Calculated properties

[GAM] H4SnNBr3 (R3): stiffness matrix element C13 = 7.62 GPa, stiffness matrix element C33 = 12.05 GPa, stiffness matrix element C44 = 3.30 GPa, ν_H = 0.361, speed of sound (longitudinal, polycrystalline) = 2.314 km/s, transverse wave speed c_T in a polycrystalline solid = 1.078 km/s